Simulation summary

Task: estimate the HSE06 on r²SCAN geometries result for an O atom (bonded to 1 In, 1 Ga and 2 Zn; 2.98 Å from the defect) at an O vacancy holding one H (charge +1; as H on metal; the missing O was bonded to 1 In, 1 Ga and 1 Zn; nearest metals Zn at 2.0 Å, Ga at 2.0 Å, In at 2.9 Å, Ga at 3.1 Å and Ga at 3.2 Å) in amorphous indium gallium zinc oxide with an atomic ratio of In:Ga:Zn = 1:2:1 (remark: such values missed their lab check; a learned potential made the glass).
Answer: ¹⁷O C_Q 3.16 MHz

Task: estimate the LAK on r²SCAN geometries result for an O atom (bonded to 2 Ga and 1 Zn; 4.00 Å from the defect) at interstitial H (charge -1; as a hydroxyl; nearest metals Zn at 2.3 Å, Zn at 2.4 Å, Ga at 2.6 Å, Zn at 2.9 Å and Ga at 2.9 Å) in amorphous Ga-Zn oxide (Ga:Zn = 1:1) (remark: such values missed their lab check; a learned potential made the glass; metals trap two of the electrons; includes a lasting rearrangement of the glass).
Answer: ¹⁷O C_Q 5.90 MHz

Task: estimate the r²SCAN with semicore states result for an O atom (bonded to 4 Zn at 1.94 to 2.14 Å) in amorphous In-Zn oxide (In:Zn = 1:5) (defect-free, quenched sample 4) (remark: such values missed their lab check; a learned potential made the glass).
Answer: ¹⁷O C_Q 1.30 MHz

Task: estimate the HSE06 on r²SCAN geometries result for an O atom (bonded to 3 In and 1 Zn; 3.23 Å from the defect) at an O vacancy (charge +2; the missing O was bonded to 2 In and 1 Ga; nearest metals Ga at 2.1 Å, In at 2.3 Å, In at 3.2 Å, In at 3.2 Å and Zn at 4.0 Å) in amorphous InGaZnO4 with a low mass density of 4.75 g cm⁻³ (remark: such values missed their lab check; a learned potential made the glass; includes a lasting rearrangement of the glass).
Answer: ¹⁷O C_Q 2.93 MHz

Task: estimate the LAK on r²SCAN geometries result for an O atom (bonded to 3 Ga at 1.88 to 1.90 Å) in Ga2O3 in the amorphous state (sample 6, generated by quenching, no defect introduced) (remark: such values missed their lab check; a learned potential made the glass).
Answer: ¹⁷O C_Q 4.28 MHz

Q: What does r²SCAN with semicore states give for an O atom (bonded to 2 In and 1 Ga at 1.85 to 2.19 Å) in amorphous indium gallium zinc oxide with an atomic ratio of In:Ga:Zn = 3:2:1 (sample 3, generated by quenching, no defect introduced) (remark: such values missed their lab check; a learned potential made the glass)?
A: The ¹⁷O C_Q is 3.36 MHz.

Task: estimate the DFT (r2SCAN) result for an O atom (bonded to 3 In and 1 Zn; 3.43 Å from the defect) at an O vacancy holding one H (charge +1; as H on metal; the missing O was bonded to 3 In; nearest metals In at 2.0 Å, In at 2.0 Å, In at 2.2 Å, Zn at 3.3 Å and In at 3.6 Å) in amorphous In-Zn oxide (In:Zn = 5:1) (remark: such values missed their lab check; a learned potential made the glass).
Answer: ¹⁷O C_Q 2.32 MHz and electric-field-gradient (EFG) asymmetry η 0.57

Task: estimate the r²SCAN with semicore states result for an O atom (bonded to 1 In and 2 Ga at 1.85 to 2.13 Å) in amorphous In-Ga oxide (In:Ga = 1:2) (defect-free, quenched sample 6) (remark: such values missed their lab check; a learned potential made the glass).
Answer: ¹⁷O C_Q 4.85 MHz